Task: estimate the RPBE ΔSCF on r2SCAN+rVV10 geometries result for a surface Ta atom (bonded to 10 Ta, and to 2 C and Hf of the adsorbate; 0.1 Å above the adsorbate-free surface's top heavy atom) beside intact adsorbed HfCp(NMe2)3 on bare Ta(110) (coverage 0.81 per nm²) (remark: its lab check passed, but had no case like this; partly dissociated, with a bond stretched by over 18%).
Answer: Ta 4f7/2 core-level binding energy relative to EF (calibrated against one experimental peak) 21.99 eV and Ta 4f7/2 binding energy shift relative to the substrate peak 0.42 eV

Task: estimate the PBEsol ΔSCF on r2SCAN+rVV10 geometries result for a Ta atom (in C8H19N2Ta; bonded to 2 N, and to 3 O of the surface) of the adsorbed product of the step O-H* + O-Ta(NtBu)(NEt2)2* → (O)2Ta(NtBu)(NEt2)* + HNEt2 (earlier: Ta(NtBu)(NEt2)3 binds at O-H and loses NEt2 as HNEt2) on a-InGaZnO4 with OH coverage of 6.9 nm⁻² (surface concentration Γ = 0.86 nm⁻²) (remark: its lab check passed, but had no case like this; one small patch, and a learned potential made the glass; the surface is metastable, as it has a lower form; its calibration, in a metal, may not carry over; the product may have lower forms; less sure for a transition metal in a compound).
Answer: Ta 4f7/2 BE (vs. E_vac of the adsorbate-free surface, one-point calibration to experiment) 28.36 eV

Task: estimate the PBEsol ΔSCF on r2SCAN+rVV10 geometries result for a Ta atom (bonded to 5 F, and to Ir of the surface) of intact adsorbed TaF5 on bare Ir(111) (coverage 0.98 per nm²) (remark: its lab check passed, but had no case like this; its calibration, in a metal, may not carry over; less sure for a transition metal in a compound).
Answer: Ta 4f7/2 core-level binding energy relative to EF (calibrated against one experimental peak) 25.66 eV

Q: What does PBEsol ΔSCF on r2SCAN+rVV10 geometries give for a surface Ta atom (bonded to 5 N, and to As of the adsorbate; 0.6 Å below the adsorbate-free surface's top heavy atom) beside intact adsorbed AsH3 on bare cubic TaN(100), distorted (coverage 0.65 per nm²) (remark: its lab check passed, but had no case like this; the thin slab distorts; the surface is metastable, as it has a lower form; the slab is probably too thin, so it may be 0.4 eV off; its calibration, in a metal, may not carry over; at best metastable, as a reacted form is lower)?
A: The Ta 4f7/2 core-level binding energy relative to EF (calibrated against one experimental peak) is 23.65 eV.